Computed values

Q: What does SevenNet-0 (machine-learned potential) give for a neutral W antisite on the S site in 2H-WS2 in P63/mmc, No. 194 (24-atom cell, S-rich growth conditions) (remark: doubtful: it includes the strain energy of another functional's geometry)?
A: The formation energy E_f is 7.49 eV.

Task: estimate the GGA-PBEsol result for a neutral B antisite on the Al site (site 2 of 2) in InAlBN3 in Cm, No. 8 (36-atom cell, μ_i = μ_i(pure element)).
Answer: formation energy E_f 1.23 eV